DFT results

[DFT-PBEsol] Ni5O8 (space group C2/m) (remark: not the ground state): near-Fermi-level density of states (DOS, window half-width ≈ 0.4 eV) = 0.519 states/eV per atom, spin polarization near EF = -16.30 %, largest local spin magnetic moment μ_spin = 0.969 μ_B
[HSEsol] ZrInTe (space group P4/nmm): near-Fermi-level density of states (DOS, window half-width ≈ 0.4 eV) = 0.405 states/eV per atom
[AM05] Cs2WOBr5 (space group I4mm) (remark: doubtful: the average over energy may be far from the value at the Fermi level itself, and can even change the other way): near-Fermi-level density of states (DOS, window half-width ≈ 0.4 eV) = 0.283 states/eV per atom
[DFT (r2SCAN)] In4SbAs3Sn4S4 (space group R3m): near-Fermi-level density of states (DOS, window half-width ≈ 0.4 eV) = 0.118 states/eV per atom, enthalpy of mixing ΔH_mix from the R3m end members InSbSnS and InAsSnS = 2.342 meV per atom
[DFT-PBEsol] Ta2CoAl3 (space group R-3m), tungsten replacing tantalum (W(Ta)), 1 in every 8 substituted: near-Fermi-level density of states (DOS, window half-width ≈ 0.4 eV) = 0.708 states/eV per atom
[DFT (LDA)] L12 TiPt3 (space group Pm-3m), Y substituting for Pt, 1 in 24: near-Fermi-level density of states (DOS, window half-width ≈ 0.4 eV) = 0.740 states/eV per atom
[HSE06+D3(BJ)] HfTaSe (space group P4/nmm): near-Fermi-level density of states (DOS, window half-width ≈ 0.4 eV) = 0.433 states/eV per atom
[DFT (LDA)] Ru2Al3 (space group I4/mmm), Pt substituting for Ru, 1 in 10: near-Fermi-level density of states (DOS, window half-width ≈ 0.4 eV) = 0.249 states/eV per atom
[DFT-PBEsol] Nb2Co3Cu (space group Ama2): near-Fermi-level density of states (DOS, window half-width ≈ 0.4 eV) = 1.408 states/eV per atom, spin polarization near EF = -1.88 %, polycrystalline shear modulus in the Voigt-Reuss-Hill approximation = 96.17 GPa, Young's modulus E in the Hill approximation = 253.7 GPa, largest local spin magnetic moment μ_spin = 0.291 μ_B, ν (Hill average) = 0.319
[HSE12s] PtIn5 (space group I4/mcm) (remark: doubtful): near-Fermi-level density of states (DOS, window half-width ≈ 0.4 eV) = 0.204 states/eV per atom
[AM05] NbCrP (space group P31m), chlorine replacing phosphorus (Cl(P)) (next to 6 Cr and 3 Nb), 1 in every 9 substituted: near-Fermi-level density of states (DOS, window half-width ≈ 0.4 eV) = 0.840 states/eV per atom, total magnetic moment per cell = 0.002 μ_B, largest local spin magnetic moment μ_spin = 0.001 μ_B
[hybrid DFT (HSE06)] HfRuPtSi2 (space group I-4m2), cobalt replacing platinum (Co(Pt)), 1 in every 5 substituted: near-Fermi-level density of states (DOS, window half-width ≈ 0.4 eV) = 0.282 states/eV per atom
[optB88-vdW] ε-Ti2N (space group P42/mnm): near-Fermi-level density of states (DOS, window half-width ≈ 0.4 eV) = 0.538 states/eV per atom
[TM] titanium trialuminide (space group R-3m): near-Fermi-level density of states (DOS, window half-width ≈ 0.4 eV) = 0.541 states/eV per atom
[hybrid DFT (HSE06)] HfZr4TiN6 (space group P4mm): near-Fermi-level density of states (DOS, window half-width ≈ 0.4 eV) = 0.300 states/eV per atom
[r2SCAN+SOC] NaCl-type hafnium(IV) carbide, ruthenium replacing hafnium (Ru(Hf)), 1 in every 16 substituted: near-Fermi-level density of states (DOS, window half-width ≈ 0.4 eV) = 0.280 states/eV per atom
[r2SCAN+rVV10] TiIr2Cu (space group P4/mmm), palladium replacing copper (Pd(Cu)), 1 in every 8 substituted: near-Fermi-level density of states (DOS, window half-width ≈ 0.4 eV) = 0.686 states/eV per atom
[r2SCAN+SOC] MgNi2In (space group P4/mmm): near-Fermi-level density of states (DOS, window half-width ≈ 0.4 eV) = 0.541 states/eV per atom
[DFT (r2SCAN)] LaYSbTe (space group R3m), neutral Sb vacancy, 28-atom cell: near-Fermi-level density of states (DOS, window half-width ≈ 0.4 eV) = 0.500 states/eV per atom
[MGGAC] Zr3NbO (space group Pm-3m), sulfur replacing oxygen (S(O)), 1 in every 8 substituted: near-Fermi-level density of states (DOS, window half-width ≈ 0.4 eV) = 0.682 states/eV per atom
[hybrid DFT (HSE06)] HfZrV4 (space group F-43m), neutral V-on-Zr antisite, 24-atom cell: near-Fermi-level density of states (DOS, window half-width ≈ 0.4 eV) = 1.515 states/eV per atom
[vdW-DF3-opt2] molybdenum mononitride (space group P3m1): near-Fermi-level density of states (DOS, window half-width ≈ 0.4 eV) = 0.568 states/eV per atom
[hybrid DFT (HSE06)] HfRhP (space group P31m), neutral hafnium-on-rhodium antisite defect (Hf(Rh)), 27 atoms/cell: near-Fermi-level density of states (DOS, window half-width ≈ 0.4 eV) = 0.338 states/eV per atom
[rev-vdW-DF2] 1T-zirconium(IV) telluride: near-Fermi-level density of states (DOS, window half-width ≈ 0.4 eV) = 0.355 states/eV per atom
[AM05] FeAgCuO4 (space group C2/c): near-Fermi-level density of states (DOS, window half-width ≈ 0.4 eV) = 0.524 states/eV per atom, spin polarization near EF = -35.23 %, largest local spin magnetic moment μ_spin = 1.928 μ_B
[DFT-PBEsol] VTi3C3N (space group R3m): near-Fermi-level density of states (DOS, window half-width ≈ 0.4 eV) = 0.334 states/eV per atom
[AM05] SrPd2Au4 (space group I4/mmm): near-Fermi-level density of states (DOS, window half-width ≈ 0.4 eV) = 0.387 states/eV per atom
[DFT (r2SCAN)] CrRh3 (space group P-6m2), Ni substituting for Rh (next to 3 Cr and 9 Rh), 1 in 27: near-Fermi-level density of states (DOS, window half-width ≈ 0.4 eV) = 1.082 states/eV per atom
[optPBE-vdW] Mg6PtGa2 (space group P31m), Pb substituting for Mg (13-fold site), 1 in 36: near-Fermi-level density of states (DOS, window half-width ≈ 0.4 eV) = 0.360 states/eV per atom
[hybrid DFT (HSE06)] Pd5SnP (space group P4/mmm): near-Fermi-level density of states (DOS, window half-width ≈ 0.4 eV) = 0.326 states/eV per atom
[DFT-PBEsol] HfTaNbC3 (space group P4mm): near-Fermi-level density of states (DOS, window half-width ≈ 0.4 eV) = 0.300 states/eV per atom
[r2SCAN+rVV10] NbMoS2Se2 (space group P-1): near-Fermi-level density of states (DOS, window half-width ≈ 0.4 eV) = 0.516 states/eV per atom